Simulation summary

According to r2SCAN meta-GGA, YFe2Ni3 [Cmmm] has a largest atomic moment of 2.88 μB, a magnetisation of 0.90 T, a size of the spin polarisation at Fermi level of 60 % and a lead of parallel spins over the best other order of 33 meV per magnetic atom. At the r2SCAN meta-GGA level, Li3CrMnP2 [Pmm2] shows a largest atomic moment of 3.73 μB, a magnetisation of 0.00 T and a lead of parallel spins over the best other order of -568 meV per magnetic atom. At the DFT (PBE) level, hexagonal BaVS3 [P63/mmc] shows a largest atomic moment of 0.77 μB, a magnetisation of 0.08 T, a size of the spin polarisation at Fermi level of 82 % and a lead of parallel spins over the best other order of 6 meV per magnetic atom. According to r2SCAN meta-GGA, Sr3NiH2O3 [Pmm2] has a largest atomic moment of 1.27 μB, a magnetisation of 0.00 T and a lead of parallel spins over the best other order of -245 meV per magnetic atom.